When a sheet of Re2SSe2Te (space group P-1) (2 layers) is calculated with HISS, the IP is 5.73 eV. When the (010) surface of BaGaSnSb3 (space group P21/m) (4.5 Å film) is calculated with PBEsol, the IP is 3.78 eV. We ran PBEsol on the (010) surface of Mg2Cd3Se2Te3 (space group Cm) (4.5 Å film) and found that its IP is 5.73 eV. We ran HSEsol on a (1 1 0) slab of ScYN2 (space group I41/amd) (6.6 Å thick) and found that its IP is 3.62 eV. When a (1 0 0) slab of TlAuS2 (space group P4/mbm) (7.4 Å thick) is calculated with PBEsol, the IP is 5.17 eV. When a (1 0 0) slab of MgSO4 (space group I-4) (5.2 Å thick) is calculated with r²SCAN, the IP is 8.60 eV. We ran r2SCAN+D3(BJ) on a (0 1 0) slab of KGeF2Cl (space group P21/m) (8.8 Å thick) and found that its IP is 6.29 eV. We ran PBE0@PBE on a (11-20) slab of ordered Ga0.75Al0.25As (space group P3m1) (8.0 Å thick) and found that its IP is 5.99 eV. When the (010) surface of Pb2Cd2S3Te (space group Cm) (8.2 Å film) is calculated with HSEsol+SOC, the IP is 5.40 eV. When a (11-20) slab of BiCsSTe (space group R3m) (8.7 Å thick) is calculated with LDA, the IP is 4.16 eV. We ran PBEsol on the (010) surface of BaScCuSe3 (space group P21/m) (4.0 Å film) and found that its IP is 5.06 eV. When a (1 0 0) slab of Cd6SSe4Te (space group C2) (19.4 Å thick) is calculated with LDA, the IP is 5.68 eV.